- Mg2SnSiN4 (space group I-4): Kwant, on bands from HSE06 with spin-orbit coupling (remark: or less, for an indirect gap, without phonons) peak forward tunnelling current -6 log₁₀ of A/cm²
- Ca2SnGeN4 (space group Pmn21): Kwant, on bands from HSE06 with spin-orbit coupling peak forward tunnelling current -3.09 log₁₀ of A/cm², tunnelling resistance at zero bias 1.3 log₁₀ of Ω cm², tunnelling current at a reverse bias of 0.3 V 1.1 log₁₀ of A/cm²
- Mg2SnGeN4 (space group Pmn21): Kwant, on bands from HSE06 with spin-orbit coupling peak forward tunnelling current -0.62 log₁₀ of A/cm², tunnelling resistance at zero bias -1.1 log₁₀ of Ω cm², tunnelling current at a reverse bias of 0.3 V 1.8 log₁₀ of A/cm²
- Rb2SnO2 (space group P-1): Kwant, on bands from HSE06 with spin-orbit coupling peak forward tunnelling current -5.5 log₁₀ of A/cm², tunnelling resistance at zero bias 3.4 log₁₀ of Ω cm², tunnelling current at a reverse bias of 0.3 V -1.9 log₁₀ of A/cm²
- In2TeSe4 (space group I4/m): Kwant, on bands from HSE06 with spin-orbit coupling (remark: or less, for an indirect gap, without phonons) peak forward tunnelling current -6 log₁₀ of A/cm²
- Sr2SbH (space group P4/nmm): Kwant, on bands from HSE06 with spin-orbit coupling (remark: or less, for an indirect gap, without phonons) peak forward tunnelling current -6 log₁₀ of A/cm²
- chalcopyrite MgSnAs2: Kwant, on bands from HSE06 with spin-orbit coupling peak forward tunnelling current 4.8 log₁₀ of A/cm², tunnelling resistance at zero bias -6.1 log₁₀ of Ω cm², tunnelling current at a reverse bias of 0.3 V 6 log₁₀ of A/cm²
- beta-AgGaO2: Kwant, on bands from HSE06 with spin-orbit coupling peak forward tunnelling current -2.7 log₁₀ of A/cm², tunnelling resistance at zero bias 0.69 log₁₀ of Ω cm², tunnelling current at a reverse bias of 0.3 V 1.8 log₁₀ of A/cm²